When monoclinic Mn₂VO₉ (manganese vanadium oxide) in P2₁, no. 4 is calculated with r2SCAN+U+rVV10 and HSE06 (remark: signs depend on the cell's orientation), the e34 is 0.16 C/m² and the e36 is 0.00 C/m².
When rhombohedral Cu₃NbTeSe₃ in R3m, no. 160 is calculated with r2SCAN, the u_rms,∥c(Se, 298 K) is 0.103 Å and the Se RMS displacement ⊥ c at 298 K is 0.100 Å.